Formula, Symmetry, Case, Functional, Remark, Result
V3N, P6322, -, optB86b-vdW, -, density of states within about 0.2 eV of the Fermi energy 1.169 states/eV per atom
Ti5Si, R32, -, rev-vdW-DF2, -, density of states within about 0.2 eV of the Fermi energy 0.952 states/eV per atom
Rb2NaCdF6, "Fm-3m, #225", -, optPBE-vdW, "doubtful: the average over energy may be far from the value at the Fermi level itself, and can even change the other way", density of states within about 0.2 eV of the Fermi energy 0.856 states/eV per atom
Nb2Au, "I4/mcm, #140", -, r²SCAN, -, "density of states within about 0.2 eV of the Fermi energy 0.885 states/eV per atom; direction-averaged Drude plasma frequency 3.782 eV; ħω_p,ab 3.627 eV; unscreened plasma frequency along c 4.074 eV; orientation-averaged ρλ product 13.26 10⁻¹⁶ Ω m²; ρ0λ within the basal plane 14.26 10⁻¹⁶ Ω m²"
NbO-type tungsten mononitride, -, "biaxial ε∥ = -2%, (001) plane", r²SCAN, -, "density of states within about 0.2 eV of the Fermi energy 0.253 states/eV per atom; direction-averaged Drude plasma frequency 5.697 eV; ħω_p,ab 5.707 eV; unscreened plasma frequency along c 5.676 eV; orientation-averaged ρλ product 11.38 10⁻¹⁶ Ω m²; ρ0λ within the basal plane 11.26 10⁻¹⁶ Ω m²"
ruthenium (Ru), -, -, rMS-RPBEl, -, density of states within about 0.2 eV of the Fermi energy 0.756 states/eV per atom; mean carrier speed at the Fermi energy 6.943 10⁵ m/s
MnFeAl2, P4/mmm, -1% biaxial strain in the (100) plane, LDA, -, density of states within about 0.2 eV of the Fermi energy 0.872 states/eV per atom; mean carrier speed at the Fermi energy 2.614 10⁵ m/s; near-EF spin polarization -48.72 %; largest local spin magnetic moment μ_spin 1.972 μB
La2CuGaSb, "P4/mmm, #123", -, HISS, -, density of states within about 0.2 eV of the Fermi energy 0.486 states/eV per atom
MgPd3Cu2, P-3m1, -, HSE06, -, density of states within about 0.2 eV of the Fermi energy 0.158 states/eV per atom; G_VRH 49.40 GPa; Young's modulus (Voigt–Reuss–Hill average) 131.7 GPa; elastic stiffness c11 224.0 GPa; elastic stiffness c12 94.46 GPa; elastic stiffness c13 79.05 GPa
ScW5, "Cmmm, #65", -, r²SCAN, -, density of states within about 0.2 eV of the Fermi energy 0.623 states/eV per atom
Rh3AsP, "I212121, #24", "biaxial ε∥ = +1.6%, (100) plane", r²SCAN+rVV10+SOC, -, density of states within about 0.2 eV of the Fermi energy 0.473 states/eV per atom; E_strain 7.454 meV per atom; average in-plane stress (tensile positive) 5.069 GPa
Ti2Rh, "I4/mmm, #139", "biaxially strained by -3.6% in the (001) plane, cell otherwise fixed", LAK, "doubtful: the average over energy may be far from the value at the Fermi level itself, and can even change the other way", density of states within about 0.2 eV of the Fermi energy 0.391 states/eV per atom
In2GeS, "R-3m, #166", -, PBEsol, -, density of states within about 0.2 eV of the Fermi energy 0.402 states/eV per atom; mean carrier speed at the Fermi energy 8.341 10⁵ m/s; G_VRH 15.55 GPa; Young's modulus (Voigt–Reuss–Hill average) 43.11 GPa; elastic stiffness c11 80.28 GPa; elastic stiffness c12 58.21 GPa
Pd2Zn3, "R-3m, #166", -, LDA, -, density of states within about 0.2 eV of the Fermi energy 0.195 states/eV per atom
Sc2ZrZn, "P4mm, #99", -, vdW-DF3-opt2, -, density of states within about 0.2 eV of the Fermi energy 1.324 states/eV per atom; mean carrier speed at the Fermi energy 1.859 10⁵ m/s
IrPdCuAl, "F-43m, #216", "under uniaxial strain of +1% in the [110] direction, other dimensions fixed", GAM, -, density of states within about 0.2 eV of the Fermi energy 0.385 states/eV per atom; mean carrier speed at the Fermi energy 5.274 10⁵ m/s; E_strain 1.200 meV per atom; stress along the uniaxial loading direction (positive for tension) 3.111 GPa
Lu2Zr2Ag, "I4/mmm, #139", using the Sc2Zr2Ag cell parameters, PBEsol, -, density of states within about 0.2 eV of the Fermi energy 1.059 states/eV per atom
NiAu2Si, "I-4m2, #119", -, PBEsol, -, density of states within about 0.2 eV of the Fermi energy 0.496 states/eV per atom; mean carrier speed at the Fermi energy 4.169 10⁵ m/s
InGa3Sb3As, "P3m1, #156", -, BEEF-vdW, -, density of states within about 0.2 eV of the Fermi energy 0.069 states/eV per atom
TaNi5, "P-62m, #189", -3% uniaxial deformation along [0001], r²SCAN, "doubtful: the average over energy may be far from the value at the Fermi level itself, and can even change the other way", density of states within about 0.2 eV of the Fermi energy 0.715 states/eV per atom
ScAuGe, P63mc, "+1% uniaxial strain along [11-20], other dimensions held", HSE06, -, density of states within about 0.2 eV of the Fermi energy 0.206 states/eV per atom; E_strain 1.168 meV per atom; stress along the uniaxial loading direction (positive for tension) 2.010 GPa
IrPtCu2Al4, "P3m1, #156", -, PBEsol, -, density of states within about 0.2 eV of the Fermi energy 0.290 states/eV per atom; G_VRH 48.15 GPa; Young's modulus (Voigt–Reuss–Hill average) 131.4 GPa; elastic stiffness c11 240.5 GPa; elastic stiffness c12 131.9 GPa; elastic stiffness c13 108.2 GPa
CoCu5, "P4/mmm, #123", -, PBEsol+SOC, -, density of states within about 0.2 eV of the Fermi energy 0.597 states/eV per atom; largest local spin magnetic moment μ_spin 1.620 μB; magnitude of the largest atomic orbital magnetic moment 0.097 μB
ZnLaSn, P4/nmm, -, optB86b-vdW, -, density of states within about 0.2 eV of the Fermi energy 0.561 states/eV per atom